Simulation summary

AgCrO3F (space group C2/m), two-dimensional (2D) nanosheet, 2 ML by SCAN+rVV10 -> EA 5.96 eV